Relaxed structures from a DFT study of a Si vacancy near the interface of SiO2 on 4H-SiC(1-100)

They can include metastable forms and reference structures, such as a clean host or a free molecule. Learned potentials proposed many of the starting structures, and made any amorphous part.

A periodic cell (C80H4O69Si111, net moment 4 μB), relaxed in r2SCAN:
264
Lattice="12.3112 0 0 0 10.0772 0 -0.1149 0.7693 25.09" pbc="T T T"
C 4.612 7.195 0.145
Si 7.637 5.175 0.176
Si 4.534 5.281 0.16
C 7.772 7.076 0.192
C 1.49 7.188 0.227
H 3.038 10.026 0.169
Si 10.755 5.147 0.341
Si 1.478 5.304 0.294
C 10.749 7.038 0.365
C 6.088 4.588 1.042
Si 6.174 7.779 1.039
Si 6.128 2.71 1.11
Si 2.998 2.788 1.067
C 9.161 4.543 1.122
Si 3.056 7.762 1.116
C 6.18 9.656 1.146
Si 9.194 2.699 1.219
Si 12.294 2.654 1.153
C -0.005 4.539 1.164
C 3.033 4.678 1.164
Si 9.222 7.764 1.192
Si 12.286 7.765 1.178
C 3.041 9.619 1.189
C 12.239 9.642 1.188
C 9.2 9.657 1.176
C 4.542 2.025 1.728
Si 1.505 0.192 2.038
Si 4.594 0.195 2.002
C 1.532 2.088 2.018
Si 7.67 0.19 2.086
Si 10.73 0.189 2.094
C 7.639 2.09 2.063
C 10.748 2.084 2.07
C 6.165 7.139 2.841
Si 6.134 5.227 2.859
Si 9.193 5.216 2.909
Si 12.287 5.206 2.94
Si 3.036 5.256 2.926
C 9.219 7.109 2.942
C 12.29 7.103 2.936
C 3.053 7.156 2.906
Si 1.516 2.722 3.794
Si 7.671 2.722 3.815
Si 10.751 2.709 3.83
C 1.516 4.604 3.833
C 7.655 4.603 3.796
C 10.736 4.595 3.812
C 4.597 4.831 3.8
Si 1.514 7.748 3.819
Si 7.678 7.737 3.806
Si 10.755 7.735 3.834
Si 4.61 7.756 3.777
C 1.501 9.627 3.815
C 7.682 9.616 3.84
C 4.603 9.675 3.8
C 10.743 9.623 3.852
Si 3.044 0.173 4.706
Si 6.144 0.174 4.718
Si 9.21 0.185 4.732
Si 12.288 0.187 4.72
C 9.22 2.084 4.717
C 12.282 2.086 4.708
C 2.864 2.008 4.812
C 6.318 2.007 4.817
Si 1.512 5.228 5.613
Si 4.594 5.231 5.601
Si 7.663 5.228 5.585
Si 10.742 5.227 5.595
C 1.517 7.122 5.606
C 4.603 7.142 5.579
C 7.672 7.119 5.588
C 10.751 7.118 5.608
Si -0.029 2.708 6.486
Si 3.051 2.718 6.497
Si 6.126 2.718 6.492
Si 9.213 2.707 6.496
C 3.057 4.602 6.502
C 6.125 4.599 6.475
C 9.208 4.597 6.483
C 12.274 4.598 6.497
Si -0.026 7.745 6.503
Si 3.06 7.742 6.491
Si 6.141 7.744 6.483
Si 9.211 7.746 6.491
C -0.025 9.634 6.498
C 3.051 9.622 6.49
C 6.136 9.623 6.493
C 9.216 9.635 6.505
C 4.592 2.078 7.343
C 1.494 2.083 7.38
C 7.677 2.083 7.38
C 10.755 2.091 7.401
Si 1.511 10.264 7.381
Si 4.593 10.256 7.36
Si 7.675 10.265 7.379
Si 10.755 10.269 7.399
Si 6.126 5.227 8.247
Si 3.056 5.225 8.292
Si 9.211 5.23 8.267
Si 12.265 5.227 8.285
C -0.034 7.121 8.29
C 3.064 7.117 8.278
C 6.148 7.116 8.254
C 9.213 7.123 8.27
Si 1.487 2.7 9.146
Si 4.596 2.705 9.097
Si 7.671 2.71 9.143
C 7.66 4.597 9.109
C 4.599 9.617 9.131
Si 10.755 2.715 9.194
C 1.491 4.59 9.158
C 4.611 4.594 9.178
C 10.73 4.607 9.215
Si 1.516 7.745 9.161
Si 4.624 7.733 9.151
Si 7.679 7.75 9.16
Si 10.733 7.751 9.188
C 1.504 9.631 9.163
C 7.684 9.634 9.154
C 10.759 9.64 9.18
C 3.054 2.048 9.927
C 6.113 2.071 9.974
C 9.203 2.081 10.037
Si 3.062 10.228 10.018
Si 6.132 10.264 10.005
C -0.015 2.1 10.123
Si -0.021 10.272 10.092
Si 9.22 10.274 10.056
Si 1.485 5.238 10.926
Si 7.65 5.237 10.856
C 1.52 7.128 10.94
C 4.666 7.114 10.939
C 7.684 7.135 10.946
Si 4.65 5.221 10.993
Si 10.721 5.26 11.025
C 10.714 7.153 10.999
Si 3.038 2.701 11.625
Si 6.07 2.677 11.727
Si 9.214 2.687 11.81
C 3.035 4.589 11.755
C 9.125 4.563 11.786
Si 3.111 7.698 11.786
Si -0.028 7.766 11.817
Si 6.176 7.802 11.841
C 3.075 9.569 11.804
C 6.14 9.675 11.773
C 9.223 9.695 11.847
Si -0.014 2.756 11.941
C 6.209 4.551 11.869
C -0.044 4.652 11.934
Si 9.178 7.818 11.885
C -0.018 9.628 11.89
C 4.517 2.09 12.603
C 7.607 2.117 12.644
C 1.613 2.051 12.66
C 10.737 2.089 12.732
Si 1.568 10.223 12.697
Si 4.593 10.276 12.664
Si 7.651 10.328 12.685
Si 10.763 10.292 12.8
O 8.7 4.946 13.159
O 3.28 6.926 13.241
O 12.242 7.109 13.321
Si 7.157 4.449 13.535
Si 2.988 5.335 13.463
O 6.383 7.492 13.47
O 8.975 7.561 13.518
Si 0.079 5.509 13.619
H 10.668 2.477 13.759
O 7.311 2.836 13.898
O 2.124 2.521 13.963
Si 3.768 2.774 14.136
H 4.626 9.818 14.068
O 1.559 5.245 14.205
O 1.716 9.719 14.229
O 7.611 9.718 14.2
O 4.005 4.403 14.335
Si 7.655 8.087 14.346
O 10.819 9.823 14.371
O 11.365 5.089 14.791
O 6.654 5.123 14.879
O 4.208 2.075 15.499
O 2.788 7.746 15.745
Si 1.753 9.002 15.673
O 7.646 7.808 15.94
Si 11.181 9.409 15.9
O 0.23 8.518 15.971
O 10.999 3.1 16.449
Si 11.314 4.688 16.357
Si 6.103 5.169 16.395
O 5.071 6.42 16.452
O 9.949 8.672 16.608
O 11.505 0.619 16.804
Si 3.985 7.536 16.833
O 2.271 10.103 16.759
Si 4.19 2.845 16.924
O 5.477 3.793 16.972
O 2.944 3.867 17.071
O 0.434 4.941 17.113
O 10.105 5.463 17.078
O 4.618 9.038 17.098
Si 8.499 8.353 17.247
O 7.404 5.281 17.298
Si 11.685 2.042 17.465
O 0.925 2.435 17.698
Si 3.579 10.158 17.729
Si 1.519 3.94 17.811
O 4.157 1.583 17.947
Si 8.793 5.542 18.024
O 7.768 9.644 17.96
O 3.253 7.107 18.22
O 8.675 7.152 18.359
O 11.025 2.159 18.928
O 8.903 4.373 19.16
O 3.181 9.598 19.199
O 1.793 4.36 19.344
Si 8.018 10.214 19.494
Si 3.337 8.018 19.561
O 9.594 9.809 19.609
O 7.888 1.796 19.777
O 4.823 7.781 20.142
Si 8.562 3.253 20.319
O 11.702 8.178 20.321
Si 11.281 2.173 20.529
O 2.093 7.601 20.478
O 7.018 9.326 20.471
Si 10.679 9.389 20.729
Si 1.194 4.365 20.843
O 11.544 0.654 21.038
O 0.201 3.099 21.003
O 0.366 5.754 21.04
O 9.904 2.793 21.107
Si 0.607 7.359 21.057
Si 6.116 8.075 21.063
O 6.941 6.683 21.23
O 7.78 4.183 21.434
O 2.437 4.191 21.9
O 9.686 8.981 21.93
Si 7.806 5.653 22.153
O 9.249 6.429 22.337
O 5.497 8.347 22.526
O 0.607 7.921 22.56
Si 9.386 7.896 23.055
O 2.938 8.967 23.105
Si 2.727 4.54 23.451
Si 1.405 8.8 23.635
Si 4.476 8.935 23.607
O 4.095 5.421 23.739
O 7.318 5.477 23.704
O 0.777 10.317 23.681
O 4.969 10.503 23.733
O 7.66 0.886 23.845
O 10.5 0.868 23.881
O 1.453 5.467 23.871
O 8.008 8.243 23.89
H 10.696 5.498 24.022
O 10.659 8.13 24.038
Si 6.186 1.121 24.541
O 2.787 3.281 24.508
Si 11.986 1.042 24.56
Si 9.077 1.203 24.594
O 6.022 2.742 24.709
O -0.102 2.662 24.762
O 9.086 2.826 24.809

A periodic cell (C80H4O69Si111, charge +1, net moment 1 μB), relaxed in r2SCAN:
264
Lattice="12.3112 0 0 0 10.0772 0 -0.1149 0.7693 25.09" pbc="T T T"
Si 7.659 5.195 0.179
Si 4.569 5.297 0.18
C 7.786 7.101 0.209
C 4.634 7.211 0.161
H 3.063 10.047 0.197
Si 10.793 5.158 0.349
Si 1.522 5.302 0.331
C 1.529 7.197 0.254
C 10.774 7.051 0.377
C 6.119 4.61 1.055
C 9.192 4.566 1.125
Si 3.097 7.778 1.143
Si 6.182 7.804 1.06
Si 0.034 2.664 1.194
Si 6.147 2.735 1.162
Si 9.23 2.723 1.216
Si 3.101 2.825 1.215
C 0.031 4.544 1.192
C 3.074 4.699 1.206
Si 0.003 7.766 1.189
Si 9.241 7.779 1.198
C 12.265 9.647 1.21
C 3.086 9.668 1.229
C 6.176 9.693 1.187
C 9.219 9.674 1.179
Si 1.525 0.198 2.054
Si 7.692 0.217 2.086
Si 10.746 0.197 2.099
Si 4.623 0.277 2.077
C 1.596 2.091 2.109
C 7.683 2.112 2.055
C 10.781 2.093 2.079
C 4.653 2.219 2.203
Si 6.151 5.235 2.865
Si 9.21 5.237 2.908
C 3.082 7.118 2.939
C 6.154 7.146 2.863
Si -0.002 5.191 2.958
Si 3.106 5.206 2.968
C -0.005 7.097 2.954
C 9.219 7.132 2.95
C 4.953 2.897 3.597
Si 7.665 2.745 3.799
Si 10.744 2.714 3.833
C 4.668 4.436 3.775
C 7.678 4.624 3.792
C 10.749 4.598 3.821
Si 1.529 7.724 3.836
Si 10.755 7.736 3.842
Si 4.607 7.764 3.794
Si 7.67 7.764 3.815
C 1.489 9.635 3.834
C 4.565 9.688 3.833
C 7.655 9.661 3.847
Si 1.501 2.688 3.882
C 1.556 4.567 3.872
C 10.733 9.626 3.856
C 6 2.199 4.552
Si 9.196 0.193 4.735
Si 12.259 0.173 4.739
Si 6.095 0.258 4.681
C 9.197 2.091 4.712
C 12.273 2.07 4.739
Si 3.006 10.212 4.732
Si 4.605 5.173 5.548
Si 1.497 5.221 5.628
Si 7.666 5.241 5.578
Si 10.733 5.229 5.601
C 1.502 7.111 5.615
C 4.592 7.094 5.554
C 7.666 7.132 5.585
C 10.741 7.117 5.612
Si 6.082 2.731 6.389
Si 2.975 2.686 6.485
Si 9.188 2.713 6.484
Si 12.239 2.707 6.505
C 3.046 4.563 6.462
C 6.122 4.602 6.456
C 9.199 4.601 6.48
C 12.26 4.593 6.504
Si 3.052 7.713 6.478
Si 6.127 7.749 6.457
Si 9.201 7.749 6.493
Si 12.266 7.735 6.514
C 3.026 9.625 6.494
C 9.2 9.637 6.5
C 12.263 9.621 6.506
C 6.113 9.655 6.452
C 4.549 2.07 7.263
C 7.619 2.084 7.303
Si 4.581 10.252 7.349
C 1.459 2.061 7.363
C 10.72 2.087 7.401
Si 1.476 10.244 7.396
Si 7.652 10.268 7.359
Si 10.73 10.264 7.405
Si 6.113 5.23 8.224
C 6.133 7.125 8.229
Si 3.044 5.205 8.28
Si 9.198 5.231 8.264
Si 12.246 5.223 8.291
C 3.05 7.104 8.26
C 9.2 7.123 8.266
C 12.26 7.113 8.293
Si 1.467 2.695 9.143
Si 4.565 2.705 9.058
Si 7.634 2.709 9.094
C 1.478 4.582 9.147
C 4.596 4.589 9.149
C 7.641 4.596 9.085
Si 4.612 7.727 9.137
Si 7.663 7.751 9.147
C 4.579 9.613 9.111
C 7.664 9.636 9.131
Si 10.728 2.713 9.192
C 10.713 4.603 9.213
Si 1.499 7.732 9.16
Si 10.716 7.746 9.192
C 1.485 9.62 9.163
C 10.741 9.635 9.179
C 3.037 2.043 9.904
C 6.082 2.067 9.929
C 9.166 2.078 10.005
Si 3.047 10.221 10.011
Si 6.113 10.26 9.987
Si 9.198 10.272 10.046
C -0.036 2.093 10.111
Si -0.042 10.265 10.097
Si 7.634 5.234 10.838
Si 1.471 5.231 10.926
C 1.507 7.12 10.934
C 4.652 7.11 10.918
C 7.668 7.132 10.928
Si 4.635 5.216 10.976
Si 10.706 5.256 11.026
C 10.699 7.148 10.996
Si 3.024 2.695 11.612
Si 6.047 2.674 11.697
C 3.024 4.583 11.74
Si 9.188 2.683 11.785
C 6.192 4.546 11.842
C 9.106 4.559 11.768
Si 3.101 7.694 11.775
Si -0.043 7.76 11.818
Si 6.162 7.799 11.828
C 3.063 9.565 11.79
C 6.123 9.673 11.752
C 9.206 9.692 11.835
Si -0.031 2.751 11.937
C 12.253 4.646 11.934
Si 9.161 7.815 11.877
C -0.033 9.622 11.888
C 1.599 2.043 12.649
C 4.503 2.085 12.583
C 7.583 2.112 12.615
C 10.713 2.084 12.711
Si 1.558 10.214 12.697
Si 4.581 10.272 12.651
Si 7.632 10.324 12.669
Si 10.746 10.288 12.801
O 8.681 4.939 13.139
O 3.282 6.922 13.226
O 12.228 7.1 13.317
Si 7.137 4.445 13.515
Si 2.988 5.331 13.453
O 6.369 7.495 13.454
O 8.957 7.559 13.506
Si 0.073 5.504 13.63
H 10.634 2.481 13.734
O 2.115 2.52 13.944
O 7.281 2.829 13.866
Si 3.76 2.769 14.127
H 4.619 9.814 14.054
O 1.561 5.245 14.192
O 1.728 9.698 14.22
O 7.591 9.718 14.183
O 4.003 4.396 14.318
Si 7.64 8.088 14.339
O 10.815 9.825 14.37
O 6.628 5.126 14.849
O 11.389 5.088 14.826
O 4.197 2.07 15.488
O 2.796 7.721 15.75
Si 1.765 8.982 15.671
O 7.64 7.813 15.931
Si 11.187 9.403 15.901
O 0.235 8.51 15.958
Si 11.36 4.681 16.396
Si 6.123 5.149 16.384
O 11.041 3.094 16.471
O 5.087 6.394 16.475
O 9.952 8.662 16.602
O 2.289 10.086 16.749
O 11.521 0.608 16.809
Si 3.993 7.51 16.843
Si 4.214 2.827 16.924
O 5.51 3.764 16.952
O 2.979 3.856 17.111
O 10.16 5.461 17.125
O 4.631 9.011 17.098
O 0.479 4.922 17.159
O 7.46 5.243 17.236
Si 8.501 8.345 17.242
Si 11.719 2.026 17.482
O 0.961 2.411 17.723
Si 3.596 10.137 17.723
O 4.19 1.557 17.934
Si 1.558 3.914 17.861
Si 8.813 5.528 18.021
O 7.783 9.639 17.963
O 3.261 7.09 18.232
O 8.661 7.136 18.347
O 11.059 2.143 18.946
O 8.9 4.365 19.168
O 3.191 9.586 19.195
O 1.838 4.306 19.406
Si 8.04 10.202 19.498
Si 3.346 8.009 19.568
O 9.614 9.777 19.612
O 7.916 1.782 19.791
O 4.83 7.776 20.158
Si 8.584 3.243 20.329
O 11.707 8.133 20.376
Si 11.305 2.152 20.547
O 2.104 7.602 20.495
O 7.036 9.316 20.476
Si 10.692 9.366 20.741
Si 1.241 4.311 20.908
O 11.562 10.705 21.049
O 9.928 2.783 21.116
O 0.225 3.062 21.051
O 0.434 5.715 21.104
Si 0.633 7.326 21.093
Si 6.131 8.07 21.065
O 6.958 6.679 21.241
O 7.813 4.178 21.456
O 2.463 4.094 21.998
O 9.688 9 21.951
Si 7.826 5.653 22.161
O 9.261 6.441 22.371
O 5.521 8.348 22.538
O 0.64 7.886 22.602
Si 9.392 7.914 23.072
O 2.961 8.972 23.119
Si 2.785 4.477 23.536
Si 1.433 8.795 23.649
Si 4.5 8.941 23.61
O 7.329 5.486 23.716
O 0.801 10.311 23.701
O 4.125 5.413 23.777
O 4.981 10.508 23.752
O 7.653 0.947 23.887
O 10.53 0.903 23.905
O 1.497 5.394 23.943
O 8.018 8.281 23.912
H 10.755 5.506 24.032
O 10.67 8.151 24.054
Si 12.021 1.048 24.578
Si 6.172 1.145 24.575
Si 9.095 1.234 24.601
O 2.938 3.259 24.665
O -0.009 2.66 24.815
O 5.917 2.748 24.79
O 9.122 2.857 24.807

A periodic cell (C80H4O69Si111, net moment 2 μB), relaxed in r2SCAN:
264
Lattice="12.3112 0 0 0 10.0772 0 -0.1149 0.7693 25.09" pbc="T T T"
Si 7.668 5.187 0.189
Si 4.572 5.288 0.192
C 7.795 7.094 0.212
C 4.641 7.205 0.165
H 3.064 10.052 0.208
Si 1.528 5.3 0.346
C 1.537 7.196 0.261
Si 10.807 5.153 0.36
C 10.785 7.049 0.381
C 6.126 4.598 1.056
C 9.202 4.562 1.129
Si 6.192 7.794 1.068
Si 0.069 2.662 1.246
Si 6.157 2.723 1.164
Si 9.248 2.72 1.225
Si 3.105 2.816 1.245
C 0.04 4.542 1.204
C 3.08 4.694 1.214
Si 0.01 7.771 1.2
Si 3.103 7.779 1.156
Si 9.252 7.775 1.203
C 3.095 9.667 1.237
C 6.193 9.683 1.185
C 9.235 9.671 1.182
C 12.282 9.651 1.224
Si 1.544 0.207 2.09
Si 7.705 0.211 2.089
Si 10.761 0.197 2.11
Si 4.636 0.262 2.085
C 7.697 2.106 2.054
C 10.794 2.091 2.09
C 1.626 2.1 2.18
C 4.669 2.208 2.202
Si 6.151 5.22 2.87
Si 9.215 5.232 2.916
C 3.086 7.115 2.942
C 6.165 7.124 2.861
Si 0.004 5.2 2.968
Si 3.097 5.208 2.978
C -0.011 7.098 2.953
C 9.223 7.128 2.952
C 4.953 2.881 3.6
Si 7.673 2.735 3.802
Si 10.763 2.71 3.846
C 4.663 4.427 3.78
C 7.681 4.615 3.794
C 10.751 4.597 3.826
Si 1.526 7.725 3.839
Si 10.761 7.739 3.843
Si 4.618 7.752 3.79
Si 7.673 7.758 3.813
C 1.492 9.606 3.838
C 4.595 9.638 3.819
C 7.667 9.655 3.846
C 1.541 4.609 3.871
C 10.741 9.626 3.862
Si 1.588 2.722 4.02
C 6.009 2.19 4.545
Si 6.097 0.245 4.672
Si 9.204 0.192 4.735
Si 12.279 0.178 4.739
C 9.203 2.088 4.714
C 12.28 2.071 4.748
Si 3.035 10.2 4.719
Si 1.498 5.243 5.63
Si 4.593 5.177 5.556
Si 7.661 5.238 5.578
Si 10.734 5.229 5.603
C 1.495 7.123 5.622
C 4.592 7.092 5.554
C 7.664 7.13 5.585
C 10.739 7.119 5.614
Si 2.904 2.723 6.348
Si 6.061 2.726 6.378
C 6.109 9.655 6.448
Si 9.181 2.713 6.482
Si 12.236 2.702 6.506
C 3.04 4.606 6.484
C 6.118 4.6 6.453
C 9.195 4.601 6.48
C 12.257 4.595 6.506
Si 3.048 7.716 6.483
Si 12.266 7.743 6.513
Si 6.121 7.751 6.452
Si 9.199 7.75 6.49
C 3.026 9.598 6.498
C 9.198 9.637 6.501
C 12.262 9.625 6.508
C 4.503 2.084 7.212
C 7.608 2.086 7.297
Si 4.561 10.267 7.326
C 1.452 2.064 7.359
C 10.708 2.09 7.404
Si 1.484 10.251 7.382
Si 7.646 10.27 7.351
Si 10.729 10.268 7.4
Si 6.105 5.231 8.217
C 6.127 7.127 8.227
Si 3.039 5.217 8.274
Si 9.193 5.232 8.26
Si 12.243 5.226 8.287
C 3.044 7.108 8.273
C 9.196 7.125 8.265
C 12.256 7.117 8.295
Si 4.543 2.707 9.013
Si 1.464 2.696 9.121
Si 7.624 2.711 9.083
C 1.472 4.585 9.147
C 4.59 4.592 9.144
C 7.634 4.599 9.082
Si 4.604 7.737 9.129
Si 7.657 7.754 9.14
C 4.575 9.624 9.101
C 7.658 9.639 9.128
Si 10.722 2.715 9.187
C 10.708 4.606 9.213
Si 1.497 7.739 9.157
Si 10.713 7.749 9.187
C 1.48 9.624 9.16
C 10.736 9.638 9.178
C 3.03 2.047 9.894
C 6.065 2.073 9.908
C 9.156 2.081 10.001
Si 3.042 10.227 9.998
Si 6.104 10.266 9.973
Si 9.192 10.275 10.038
C -0.041 2.098 10.106
Si -0.044 10.27 10.088
Si 7.628 5.237 10.83
Si 1.466 5.233 10.917
C 1.5 7.124 10.935
C 4.648 7.114 10.915
C 7.662 7.136 10.926
Si 4.628 5.218 10.961
Si 10.7 5.258 11.02
C 10.694 7.151 10.996
Si 3.019 2.699 11.596
Si 6.037 2.678 11.675
C 3.019 4.587 11.735
C 6.118 9.678 11.744
Si 9.18 2.686 11.775
C 6.185 4.55 11.835
C 9.1 4.562 11.764
Si 3.096 7.697 11.768
Si -0.048 7.763 11.814
Si 6.155 7.803 11.82
C 3.058 9.568 11.784
C 9.2 9.695 11.831
Si -0.037 2.753 11.925
C 12.247 4.649 11.933
Si 9.156 7.818 11.87
C -0.038 9.626 11.887
C 1.594 2.047 12.64
C 4.497 2.09 12.573
C 7.573 2.115 12.603
Si 4.575 10.277 12.64
C 10.705 2.088 12.705
Si 1.554 10.219 12.686
Si 7.625 10.329 12.658
Si 10.74 10.293 12.792
O 8.674 4.939 13.136
O 3.277 6.927 13.223
O 12.221 7.103 13.318
Si 2.983 5.335 13.442
Si 7.127 4.445 13.502
O 6.363 7.501 13.451
O 8.954 7.564 13.504
Si 0.071 5.506 13.623
H 10.627 2.486 13.727
O 2.11 2.523 13.938
O 7.269 2.83 13.857
H 4.615 9.824 14.046
Si 3.754 2.773 14.113
O 1.558 5.25 14.19
O 1.724 9.708 14.216
O 7.586 9.726 14.177
O 3.996 4.4 14.315
Si 7.635 8.096 14.33
O 10.809 9.835 14.369
O 6.627 5.125 14.844
O 11.393 5.091 14.829
O 4.185 2.077 15.48
O 2.791 7.727 15.746
Si 1.761 8.989 15.662
O 7.638 7.821 15.926
Si 11.184 9.409 15.895
O 0.233 8.516 15.955
Si 11.359 4.682 16.395
Si 6.118 5.151 16.374
O 11.044 3.095 16.472
O 5.082 6.398 16.468
O 9.953 8.666 16.601
O 2.285 10.088 16.747
O 11.521 0.61 16.811
Si 3.99 7.514 16.834
Si 4.205 2.831 16.914
O 5.502 3.768 16.945
O 2.974 3.861 17.117
O 10.152 5.456 17.121
O 4.629 9.015 17.089
O 0.472 4.924 17.173
O 7.45 5.246 17.236
Si 8.5 8.347 17.236
Si 11.719 2.027 17.484
O 0.96 2.413 17.732
Si 3.594 10.14 17.716
O 4.186 1.56 17.925
Si 1.555 3.918 17.872
Si 8.807 5.527 18.017
O 7.786 9.639 17.965
O 3.26 7.095 18.227
O 8.66 7.136 18.34
O 11.057 2.145 18.947
O 8.893 4.362 19.162
O 3.196 9.589 19.19
O 1.841 4.307 19.417
Si 8.043 10.198 19.502
Si 3.35 8.011 19.565
O 9.617 9.775 19.616
O 7.917 1.78 19.793
O 4.837 7.776 20.147
Si 8.581 3.244 20.33
O 11.713 8.135 20.38
Si 11.305 2.154 20.55
O 2.108 7.605 20.49
O 7.037 9.312 20.477
Si 10.695 9.366 20.749
Si 1.246 4.314 20.923
O 11.564 10.708 21.047
O 9.927 2.786 21.114
O 0.222 3.068 21.052
O 0.443 5.721 21.112
Si 0.641 7.333 21.103
Si 6.131 8.065 21.068
O 6.958 6.672 21.237
O 7.812 4.179 21.453
O 2.462 4.088 22.013
O 9.691 9 21.955
Si 7.829 5.653 22.166
O 9.266 6.443 22.357
O 5.514 8.336 22.533
O 0.651 7.901 22.605
Si 9.395 7.91 23.076
O 2.97 8.974 23.125
Si 2.785 4.471 23.559
Si 4.508 8.935 23.622
O 7.342 5.484 23.718
Si 1.444 8.801 23.666
O 0.815 10.318 23.712
O 5.007 10.498 23.746
O 4.129 5.404 23.784
O 7.677 0.942 23.887
O 10.558 0.916 23.915
O 8.017 8.267 23.907
O 1.501 5.398 23.95
H 10.762 5.508 24.039
O 10.672 8.146 24.054
Si 6.193 1.135 24.579
Si 12.045 1.058 24.605
Si 9.117 1.234 24.61
O 2.935 3.255 24.684
O 5.935 2.737 24.787
O 9.138 2.858 24.812
O 0.028 2.664 24.854
